amorphous SiO$_2$ surface bearing 4.1 OH groups per nm², bis(ethylcyclopentadienyl)ruthenium adsorbed on a full inhibitor layer of butyl(dimethylamino)dimethylsilane (bound by SiMe2(nBu)(NMe2) + H* → SiC6H15* + C2H7N; 2.1 per nm²), 1.45 nm² cell
functional: rev-vdW-DF2//r²SCAN+rVV10
remark: not checked against measurements; one patch of a glass that a learned potential made; the slab has a lower form
ΔE$_{ads}$ for the molecularly adsorbed state (negative = stable): -0.68 eV

amorphous HfO$_2$ surface bearing 6.7 OH groups per nm², HfCl4 adsorbed on a full inhibitor layer of trimethoxy(phenyl)silane (bound by SiPh(OMe)3 + H* → SiC8H11O2* + CH4O; 2.5 per nm²), 1.19 nm² cell
functional: r²SCAN+rVV10
remark: not checked against measurements; one patch of a glass that a learned potential made
ΔE$_{ads}$ for the molecularly adsorbed state (negative = stable): -0.99 eV

clean Ru(0001), isopropoxodimethylaluminium adsorbed, 1.01 nm² cell
functional: optB88-vdW//r²SCAN+rVV10
remark: not checked against measurements
ΔE$_{ads}$ for the molecularly adsorbed state (negative = stable): -1.97 eV

clean W(110), (cyclopentadienyl)tris(dimethylamido)hafnium adsorbed on a full inhibitor layer of trimethoxy(propyl)silane (bound by Si(nPr)(OMe)3 → SiC5H13O2* + CH2O* + ½ H2; 2.0 per nm²), less one molecule per cell,, 1.48 nm² cell
functional: rev-vdW-DF2//r²SCAN+rVV10
remark: not checked against measurements; the reference layer relaxed to a lower form
ΔE$_{ads}$ for the molecularly adsorbed state (negative = stable): -1.55 eV

non-crystalline Si$_3$N$_4$ with 4.3 surface NH$_2$ and 4.3 surface NH per square nanometer, bis(ethylcyclopentadienyl)ruthenium adsorbed on a full inhibitor layer of butyltrihydroxysilane (bound by Si(nBu)(OH)3 + NH2* → SiC4H11O3* + NH3; 3.4 per nm²), less one molecule per cell,, 1.16 nm² cell
functional: ωB97M-V//r²SCAN+rVV10
remark: not checked against measurements; one patch of a glass that a learned potential made; the reference layer relaxed to a lower form; the slab has a lower form
ΔE$_{ads}$ for the molecularly adsorbed state (negative = stable): -1.42 eV

bare TiN(100) surface, MoCl5 adsorbed on a full inhibitor layer of butylamine (bound by BuNH2 → C4H10N* + ½ H2; 5.6 per nm²), 1.78 nm² cell
functional: r²SCAN+rVV10
remark: not checked against measurements; the adsorbed precursor is ionized, so this holds only at about one per cell
ΔE$_{ads}$ for the molecularly adsorbed state (negative = stable): -1.61 eV